Calculated properties

PET-OMAD-S (machine-learned potential) predicts that the Ti-Pd-Hg compound TiPd2Hg (space group Fm-3m) has an atomic volume of 16.0 Å³ per atom.
SCAN gives Al1 B1 In2 N4 (space group Pm) (remark: doubtful: it includes the strain energy of another functional's geometry) a ΔH_f of -0.47 eV per atom.
r²SCAN predicts that Sr2AlBiO6 (strontium aluminum bismuth oxide) (space group Fm-3m) (under an applied pressure of 9 GPa) (remark: doubtful) has a harmonic mean of the directional hole effective masses of 0.942 m₀.
LDA predicts that GaBN2 (space group R3m) (at 5 GPa) has an atomic volume of 8.3 Å³ per atom.
RPBE predicts that Ba3Ti2SnO9 (space group Cmm2) (-1.2% uniaxial strain along [010]) has a computed minimum vertical band gap of 2.173 eV.
PBEsol predicts that As1 Nb1 P1 Ta1 (space group Imm2) has a density of electronic states g(E) within roughly 0.2 eV on either side of the Fermi level of 0.144 states/eV per atom.
LDA predicts that C7 Si5 (space group Amm2) has a density of electronic states g(E) within roughly 0.4 eV on either side of the Fermi level of 0.225 states/eV per atom.
PBE gives Al1 As1 Ga1 Sb1 (space group P3m1) a crystal density of 4.563 g/cm³, an average distance from each atom to its closest neighbor of 2.545 angstrom, an a of 4.211 angstrom, a c-axis lattice parameter of 6.952 angstrom and a mean As-site bond distance (CN = 4) of 2.534 angstrom.